First-principles data

crystal & system & method & remark & H-O distance at the transition state (a bond that the reaction forms) [Å] & Ga-S distance at the transition state (a bond that the reaction forms) [Å] & S-H distance at the transition state (a bond that the reaction breaks) [Å] & Ga-O distance at the transition state (a bond that the reaction breaks) [Å] & lower bound on the transition state's imaginary frequency [cm-1] \\
\hline
non-crystalline InGaZnO4 bearing 6.9 surface OH groups per nm² & reaction OH* + EtSH → SEt* + H2O (surface group's replacement), computational cell spanning 1.16 nm^2 & r2SCAN+rVV10 & one patch of a glass that a learned potential made & 1.22 & 2.53 & 1.64 & 1.86 & 585 \\